Computed values

LDA predicts that FeNiCo2Ge8 (Immm, #71) (remark: doubtful: it includes the strain energy of another functional's geometry) has a mixing enthalpy with respect to Cmmm FeCoGe4 and Cmmm NiCoGe4 of 3.369 meV per atom.